Computed values

Crystal  Space group  Method  Remark  Result
PrNi2SiGe  Cmcm  PBEsol  not the ground state  crystal density 7.652 g/cc; nearest-neighbor distance averaged over all atoms 2.458 angstrom; unit-cell edge length a 5.741 angstrom; b-axis lattice constant 9.486 angstrom; c lattice constant 5.722 angstrom; mean distance d<sub>avg</sub> of the 4 nearest atoms from the Ni site 2.323 angstrom
CaLaAgS<sub>3</sub>  P2<sub>1</sub>/m  r²SCAN  -  crystal density 4.503 g/cc; nearest-neighbor distance averaged over all atoms 2.682 angstrom; unit-cell edge length a 8.207 angstrom; b-axis lattice constant 3.999 angstrom; c lattice constant 8.844 angstrom; conventional-cell β 103.3 degrees
Ti<sub>3</sub>Mn<sub>2</sub>Fe  P4/mmm  PBEsol  -  crystal density 6.773 g/cc; nearest-neighbor distance averaged over all atoms 2.541 angstrom; unit-cell edge length a 2.933 angstrom; c lattice constant 8.816 angstrom; mean distance d<sub>avg</sub> of the 8 nearest atoms from the Ti site 2.542 angstrom
TaRh  P4/mmm  r²SCAN  -  crystal density 15.09 g/cc; nearest-neighbor distance averaged over all atoms 2.783 angstrom; unit-cell edge length a 2.857 angstrom; c lattice constant 3.827 angstrom; mean distance d<sub>avg</sub> of the 12 nearest atoms from the Rh site 2.807 angstrom